We ran r2SCAN+rVV10 on a surface O atom (bonded to 3 La, and to Al of the adsorbate; 0.7 Å below the adsorbate-free surface's top heavy atom) beside the adsorbed product of the step O-H* + AlEt3 → O-AlEt2* + C2H6 on hydroxyl-covered hexagonal La₂O₃(0001) bearing 10.0 OH groups per square nanometer (adsorbate coverage of 0.83 per nm²) (remark: one of several forms of this termination; the surface is metastable, as it has a lower form; the product may have lower forms) and found that its minimum bond distance r_min(O–La) is 2.44 Å, its longest O–La bond is 2.63 Å and its surface–adsorbate O–Al bond length is 1.77 Å.